Calculated properties

We ran r2SCAN meta-GGA on VAl38N39 (P31m) and found that its ΔHf is -1.58 eV per atom.
We ran r²SCANh on BeRb2H4 (Pnma) and found that its ΔHf is -0.37 eV per atom.
We ran HSE06 hybrid DFT on W2GaCuO8 (P2/c) and found that its ΔHf is -1.84 eV per atom.
We ran r2SCAN meta-GGA on SbSiAs4Te3 (P-3) and found that its ΔHf is -0.08 eV per atom.
We ran HSE06 hybrid DFT on Nb4AuLa11O28 (P1) and found that its ΔHf is -3.19 eV per atom.
When Al2Pt5Er (I4/mmm) is calculated with r2SCAN meta-GGA, the ΔHf is -1.18 eV per atom.
When Cr12FeSi26 (I4/m) is calculated with r2SCAN meta-GGA, the ΔHf is -0.24 eV per atom.
We ran r2SCAN meta-GGA on Sc2Y2SrSi2S (P4/mmm) and found that its ΔHf is -1.11 eV per atom.
We ran r2SCAN meta-GGA on TiLaBaN3 (P21/c) and found that its ΔHf is -1.58 eV per atom.
When VAl3O6 (R3) is calculated with HSE06 hybrid DFT, the ΔHf is -3.03 eV per atom.
We ran r²SCAN+rVV10 on TaSnS3 (P1) and found that its ΔHf is -0.91 eV per atom.
We ran r2SCAN meta-GGA on TlBa2TaO6 (R-3) and found that its ΔHf is -2.68 eV per atom.